First-principles data

r2SCAN run on a-In-Ga-O (In:Ga = 1:1) containing an H_i defect, 180-atom sample no. 7, Fermi level at the conduction band minimum, against ½H2 (remark: a learned potential made the glass; not checked against measurements) finished: E_form (q = +1, most stable site) = -1.52 eV, most-stable-site formation energy (charge -1, only hydridic H counted at -1) = 0.92 eV
r2SCAN-D4//ωB97X-D3(BJ) run on I atom loss from gaseous SnI4 to form SnI3 (remark: not checked against measurements) finished: bond dissociation energy (BDE) at 0 K = 2.16 eV
r2SCAN with a full core hole run on amorphous In-Ga-Zn oxide (In:Ga:Zn = 3:1:1), O atom (neighbours In at 2.10 Å (which has 5 O), In at 2.16 Å (4 O), In at 2.26 Å (6 O), In at 2.45 Å (6 O); 2.27 Å from the defect) at an O vacancy (charge +2; the missing O was bonded to 3 In; nearest metals In at 2.1 Å, In at 2.2 Å, In at 2.3 Å, In at 3.2 Å and In at 3.3 Å) (remark: such values missed their lab check; a learned potential made the glass) finished: O K-edge onset energy relative to that of the same atom in the defect-free cell = -0.53 eV, O K-edge NEXAFS centroid shift referenced to the same atom without the defect = -0.01 eV
ωB97M-V//ωB97X-D3(BJ) run on the gas-phase dissociative ionization e⁻ + TeHI → TeI⁺ + H + 2 e⁻ (remark: not checked against measurements) finished: reaction threshold energy from thermochemistry at 0 K = 10.98 eV